Calculated properties

Formula  Symmetry  Functional  ΔE_hull [meV/atom]  Cohesive energy E_c [eV/atom]  Mass density [g cm⁻³]
triclinic C₁₆H₁₂Br₂F₂S₂  P-1, #2  r²SCAN+rVV10  193  4.89  2.06